DFT results

trigonal S1 Se1 Te2 W2 (P3m1, trigonal), under biaxial strain of +3% in the (0001) plane, other dimensions fixed
functional: LDA
strain energy: 24.55 meV/atom
direction-averaged in-plane stress σ$_{ip}$ (positive for tension): 5.943 GPa

cubic Ge1 Ta1 (F$\bar{4}$3m, cubic), at a pressure of 4 GPa
functional: PBE
V/N: 24.1 Å3/atom

Ge2N2O (Cmc21)
functional: PBEsol
remark: doubtful: it includes the strain energy of another functional's geometry
heat of formation: -0.60 eV atom⁻¹

hexagonal Hf1 N2 Zr1 (P$\bar{6}$m2, hexagonal)
functional: PBEsol
theoretical density: 10.67 g/cc
average nearest-neighbor distance ⟨d$_{NN}$⟩: 2.258 Å
a: 3.143 Å
cell length c: 5.414 Å
mean bond length between the Zr site and its 6 nearest neighbours: 2.275 Å

rhombohedral Ag1 Ni1 Ru2 (R$\bar{3}$m, rhombohedral)
functional: PBEsol
basal-plane ρλ: 4.864 10⁻¹⁶ Ω m²
product of resistivity and electron mean free path along the c direction: 9.202 10⁻¹⁶ Ω m²

N1 Ti1, with the lattice vectors of HfN
functional: PBE
compression modulus: 106 GPa
measured: unstrained N1 Ti1 (cubic, Fm-3m): bulk modulus = 325 GPa

trigonal Mo2 S1 Se2 Te1 (P3m1, trigonal), 27% unlike-species pairs, P3m1 ordering
functional: PBE
remark: doubtful: it includes the strain energy of another functional's geometry
ΔE relative to the P3m1 ordered structure (31% unlike pairs): -2.738 meV/atom

tetragonal Al1 Te4 V1 (I$\bar{4}$, tetragonal)
functional: PBEsol
V/N: 31.0 Å3/atom

trigonal C5 Ge3 Si4 Sn4 (P3m1, trigonal), biaxial ε$_{∥}$ = +1.2%, (0001) plane
functional: rev-vdW-DF2
V/N: 17.7 Å3/atom

monoclinic Al1 As6 Ga7 Sb2 (Pm, monoclinic)
functional: PBEsol
V/N: 24.2 Å3/atom

Hf3 S1 Se5, free-standing 2D crystal, +2.4% in-plane biaxial strain
functional: AM05
CBM depth below vacuum: 4.85 eV

S2 Zr1, free-standing 2D crystal
functional: HSEsol
CBM depth below vacuum: 5.07 eV